Within DD-RSH-CAM, a Pd substitutional on Si in sinoite (disilicon dinitride oxide) is found to have a shortest Pd–O bond length, q = -4 of 2.03 Å and a palladium displacement from the lattice site in the -4 charge state of 0.84 Å.